First-principles data

We ran PBE on a sheet of WReS4 (+1% biaxial strain in its plane) and found that its density of states within about 0.2 eV of the Fermi level is 0.557 states/eV per atom, its energy relative to the unstrained cell is 1.698 meV/atom and its mean in-plane stress, positive in tension is 0.906 N/m.
When Mo1 W1 in Ama2 (ε_biax = +1.2% in the (010) plane) is calculated with optB88-vdW, the density of states within about 0.2 eV of the Fermi level is 0.512 states/eV per atom.
When Co2 Ge1 Ir2 Si3 in Pm (lattice parameters set to Co2Ni2GeSi3 values) is calculated with PBE, the density of states within about 0.2 eV of the Fermi level is 0.508 states/eV per atom.
We ran LDA on As2 B2 Ga1 P1 in P3m1 and found that its density of states within about 0.2 eV of the Fermi level is 0.111 states/eV per atom.
We ran PBEsol on rock-salt VN and found that its density of states within about 0.2 eV of the Fermi level is 0.825 states/eV per atom and its mean Fermi velocity is 4.421 10⁵ m/s.
We ran PBEsol on PtNiGe2 in Pmn21 (-2% uniaxial strain along [010]) and found that its density of states within about 0.2 eV of the Fermi level is 0.341 states/eV per atom, its energy relative to the unstrained cell is 2.483 meV/atom and its uniaxial stress, positive in tension is -2.511 GPa.
We ran vdW-DF-cx on Hf3 Zn1 in Pmm2 and found that its density of states within about 0.2 eV of the Fermi level is 0.869 states/eV per atom.
We ran r²SCAN on Ba1 Ca1 Nb2 O6 in P4/mmm (shear strain of +1.8% between the [001] and [110] directions) and found that its density of states within about 0.2 eV of the Fermi level is 0.243 states/eV per atom, its energy relative to the unstrained cell is 0.829 meV/atom and its shear stress is 1.112 GPa.
We ran LDA on Fe3AlH in Pm-3m (-0.8% uniaxial strain along [110]) and found that its density of states within about 0.2 eV of the Fermi level is 0.986 states/eV per atom, its spin polarisation near the Fermi level is -57.50 % and its largest spin moment on one atom is 1.980 μB.
When C4 Fe1 Sc3 in Immm is calculated with LDA, the density of states within about 0.2 eV of the Fermi level is 0.398 states/eV per atom, the spin polarisation near the Fermi level is -10.37 % and the largest spin moment on one atom is 0.431 μB.
We ran PBEsol on Ag4 Nb1 Sc2 Zr1 in Pmm2 and found that its density of states within about 0.2 eV of the Fermi level is 1.012 states/eV per atom.
We ran PBE on C3 N1 Ti4 in Pm-3m and found that its density of states within about 0.2 eV of the Fermi level is 0.222 states/eV per atom.
When C1 Hf1 N1 Ti1 in P4/mmm (ε_biax = +1% in the (001) plane) is calculated with PBEsol, the density of states within about 0.2 eV of the Fermi level is 0.285 states/eV per atom, the mean Fermi velocity is 6.830 10⁵ m/s, the energy relative to the unstrained cell is 4.481 meV/atom and the mean in-plane stress, positive in tension is 6.598 GPa.
When Mg2Bi in Fm-3m is calculated with r²SCAN, the density of states within about 0.2 eV of the Fermi level is 0.683 states/eV per atom and the mean Fermi velocity is 7.262 10⁵ m/s.
When Hf2SSe2Te in P3m1 is calculated with PBE+D3(BJ) (remark: doubtful), the density of states within about 0.2 eV of the Fermi level is 0.197 states/eV per atom.
We ran LDA on Zr2CN in Pmmn (remark: doubtful: the k-mesh, or the interpolation on it, may be too coarse) and found that its density of states within about 0.2 eV of the Fermi level is 0.217 states/eV per atom.
We ran r²SCAN on Ag1 Mo1 O3 in Pm-3m and found that its density of states within about 0.2 eV of the Fermi level is 0.230 states/eV per atom.
We ran LDA on Ru1 Si2 in Fm-3m (lattice parameters set to CoSi2 values) and found that its density of states within about 0.2 eV of the Fermi level is 0.592 states/eV per atom and its mean Fermi velocity is 6.446 10⁵ m/s.
When Se5 Ta2 in I4/mmm is calculated with PBE, the density of states within about 0.2 eV of the Fermi level is 0.512 states/eV per atom and the energy relative to the Cmmm structure is 111.3 meV/atom.
When Ag3 Cu1 In2 Sn2 in Pm (+2.4% biaxial strain parallel to (100), zero out-of-plane strain) is calculated with PBE, the density of states within about 0.2 eV of the Fermi level is 0.409 states/eV per atom and the mean in-plane stress, positive in tension is 2.580 GPa.
We ran WC on Au1 In1 La1 in P-62m (lattice parameters set to GdAuIn values) and found that its density of states within about 0.2 eV of the Fermi level is 0.408 states/eV per atom.
We ran PBE on fluorite-type Al2Cu in Fm-3m (+3% biaxial strain in the (001) plane, other dimensions held) and found that its density of states within about 0.2 eV of the Fermi level is 0.305 states/eV per atom, its mean Fermi velocity is 10.94 10⁵ m/s, its energy relative to the unstrained cell is 17.07 meV/atom and its mean in-plane stress, positive in tension is 5.610 GPa.
We ran LDA on I2 Mg1 O2 Si1 in Pmm2 and found that its density of states within about 0.2 eV of the Fermi level is 0.177 states/eV per atom.
We ran PBE on N2 Ru1 W1 in P4/mmm and found that its density of states within about 0.2 eV of the Fermi level is 0.774 states/eV per atom and its mean Fermi velocity is 3.800 10⁵ m/s.
We ran PBEsol on FeCo2Pd in Pmm2 and found that its density of states within about 0.2 eV of the Fermi level is 0.940 states/eV per atom, its mean Fermi velocity is 2.597 10⁵ m/s, its spin polarisation near the Fermi level is -69.19 % and its largest spin moment on one atom is 2.652 μB.
We ran RPBE on Fe3 La1 Sn2 in P6/mmm (ε_biax = +1.6% in the (0001) plane) and found that its density of states within about 0.2 eV of the Fermi level is 0.925 states/eV per atom, its spin polarisation near the Fermi level is -16.15 % and its largest spin moment on one atom is 2.398 μB.
We ran PBEsol on a sheet of YCI and found that its density of states within about 0.2 eV of the Fermi level is 0.297 states/eV per atom.
We ran LAK on Mg7 Sn1 in P-6m2 (lattice parameters set to Mg7Al values) and found that its density of states within about 0.2 eV of the Fermi level is 0.406 states/eV per atom.
When Ge1 Si1 W1 in Cm (+1% uniaxial strain parallel to [010]) is calculated with LDA, the density of states within about 0.2 eV of the Fermi level is 0.148 states/eV per atom, the energy relative to the unstrained cell is 1.732 meV/atom and the uniaxial stress, positive in tension is 4.224 GPa.
We ran PBEsol on Au4 C3 in R-3m and found that its density of states within about 0.2 eV of the Fermi level is 0.431 states/eV per atom.
When rock-salt TiN in Fm-3m is calculated with LDA, the density of states within about 0.2 eV of the Fermi level is 0.389 states/eV per atom and the mean Fermi velocity is 7.541 10⁵ m/s.
When Fe1 Nb1 O4 in Cmmm is calculated with PBE (remark: not the ground state; doubtful), the density of states within about 0.2 eV of the Fermi level is 0.161 states/eV per atom and the spin polarisation near the Fermi level is -32.27 %.